- Ba2Sr2GeTe2 [I-4]: r2SCAN+rVV10 formation energy -1.4 eV atom⁻¹
- Na9Li3BiNb3O16 [R3m]: r2SCAN meta-GGA calculated energy band gap 2.8 eV